First-principles data

Formula, Space group, Case, Theory, Remark, Result
C2TiW, R-3m, -, vdW-DF3-opt1, -, cell volume per atom 10 Å^3/atom
PbZnSe2, Pmn21, on the lattice of HgZnSe2, mBJ, "doubtful: a control may not isolate what it is meant to, or may not be quite as described", calculated smallest valence-to-conduction band gap at the same k-point 1.687 eV